DFT results

When body-centered cubic sodium is calculated with DFT (PBEsol), the electronic density of states near the Fermi level (within about 0.2 eV) is 0.453 states/eV per atom, the average Fermi velocity is 10.89 10⁵ m/s, the isotropic shear modulus μ (Hill approximation) is 2.85 GPa, the VRH Young's modulus is 7.62 GPa, the elastic stiffness constant C11 is 8.80 GPa and the elastic stiffness constant C12 is 7.38 GPa. In experiments on Na (Im-3m), the shear modulus is 2.52 GPa (bcc), the Young's modulus is 6.8 GPa (bcc), the C11 is 7.3 GPa (cubic, single crystal, 298 K, adiabatic) and the C12 is 6.1 GPa (bcc, single crystal, 298 K).
We ran DFT (PBEsol) on a 2D sheet of Sn3BaO4 (in the PbSn3O4 lattice) and found that its theoretical energy band gap is 1.8 eV.
We ran DFT (PBEsol) on SrFe2HfO6 (space group Imm2) (remark: not the ground state) and found that its formation enthalpy is -2.2 eV atom⁻¹.
We ran PBE+D3(BJ) on BeHgCdTe3 (space group P3m1) and found that its m_e* is 0.06 m0.
When Ni3CoSi2 (space group P2_1/m) (under biaxial strain of +2.4% in the (001) plane) is calculated with DFT (PBEsol), the distance from silicon to the furthest atom in its first coordination sphere is 2.827 Å and the strain along the (001) plane normal is -2.049 %.
When In4BP5 (space group Cm) is calculated with PBE+D3(BJ), the directionally averaged hole effective mass (harmonic mean) is 0.140 m0.
We ran DFT-LDA on HfSi5N8 (space group I-4) (remark: doubtful) and found that its directionally averaged hole effective mass (harmonic mean) is 2.080 m0.
We ran SCAN on strontium copper tungstate (space group Fm-3m) and found that its magnetic moment per atom is 0.1 Bohr magnetons per atom.